Calculated properties

According to DFT (r2SCAN), trigonal Nb2Mn2Mg2O9 (P-3c1) has a magnetization M of 0.00 μB per atom. According to r²SCAN+rVV10, hexagonal Zr2CTe (P63/mmc) has a magnetization M of 0.00 μB per atom. At the DFT (r2SCAN) level, monoclinic Ag3CsSe2 (C2/m) shows a magnetization M of 0.00 μB per atom. At the DFT (r2SCAN) level, rock salt BaSe (Fm-3m) shows a magnetization M of 0.00 μB per atom. According to DFT (r2SCAN), Sr2Pt7Ga12 (P-6) has a magnetization M of 0.00 μB per atom. According to DFT (r2SCAN), orthorhombic Fe4TmSi2 (Pnnm) (remark: 4f moments left out; the magnetic order is undecided) has a magnetization M of 1.29 μB per atom. At the DFT (r2SCAN) level, rhombohedral Fe5Ge2 (R-3m) shows a magnetization M of 1.75 μB per atom. At the r²SCAN+rVV10 level, KBaAsO4 (Pnma) shows a magnetization M of 0.00 μB per atom. At the r²SCANh level, triclinic Al7SbTe16O44 (P1) shows a magnetization M of 0.00 μB per atom. According to r²SCAN+U, Cu16In7SbO32 (C2) has a magnetization M of 0.00 μB per atom. At the r²SCANh level, monoclinic Zn7Hg8CaO16 (C2/m) shows a magnetization M of 0.00 μB per atom. At the rev-vdW-DF2 level, monoclinic TiGa8Ge3Br32 (C2/m) (remark: the magnetic order is undecided) shows a magnetization M of 0.05 μB per atom. At the DFT (r2SCAN) level, hexagonal Zr6GaN4 (P63/mmc) shows a magnetization M of 0.00 μB per atom. At the HSEsol level, Bi11In20AsSe48 (F222) shows a magnetization M of 0.00 μB per atom. According to r²SCANh, orthorhombic ZrAsSe (Immm) has a magnetization M of 0.00 μB per atom. According to DFT (r2SCAN), monoclinic Ru3Mg2O8 (C2/m) (remark: the magnetic order is undecided) has a magnetization M of 0.31 μB per atom. At the r²SCAN+rVV10 level, KGd2CuSe4 (Cmcm) shows a magnetization M of 0.00 μB per atom. According to DFT (r2SCAN), tetragonal AlFe6Si (P4/mmm) has a magnetization M of 1.80 μB per atom. Experiment gives Fe3Al0.5Si0.5 (alloy, Fm-3m) a saturation moment per atom of 1.18 μB (spontaneous magnetisation at 300 K, vibrating sample magnetometer). According to DFT (r2SCAN), monoclinic WTa44B90 (C2/m) has a magnetization M of 0.00 μB per atom. According to DFT (r2SCAN), tetragonal Nb3Sb (I-42m) has a magnetization M of 0.00 μB per atom. At the r²SCANh level, tetragonal SnGa2Te (I-42d) shows a magnetization M of 0.00 μB per atom. According to DFT (r2SCAN), rhombohedral Sr3SO6 (R-3) has a magnetization M of 0.00 μB per atom. At the r²SCAN+rVV10 level, tetragonal InCdMgAgTe4 (I-4) shows a magnetization M of 0.00 μB per atom. According to DFT (r2SCAN), K2BrCl (R-3m) has a magnetization M of 0.00 μB per atom.